{"compound": "reaction cyclo[C(CCH)CHCHCHCHCH]* → cyclo[C(CCH)CCHCHCHCH]* + H* on Mo(110) precovered with 10.7 O per nm²", "system": "1.12 nm² cell", "method": "optB88-vdW//rev-vdW-DF2", "remark": "not checked against measurements; the layer rearranges into a higher form than its reference, and a lower one may exist; the layer rearranges into a lower form than its reference; the layer has a lower arrangement that the search missed", "ΔrE for separately adsorbed species [eV]": 0.42}
{"compound": "bare (0001) face of ruthenium", "system": "reaction Hf(NEtMe)4 → C12H31HfN4* + H* (by C-H scission; Hf(NEtMe)4 = tetrakis(ethylmethylamido)hafnium), 1.01 nm² cell", "method": "rev-vdW-DF2//r2SCAN+rVV10", "remark": "not checked against measurements", "reaction energy before product desorption, relative to the separated reactants [eV]": -3.60}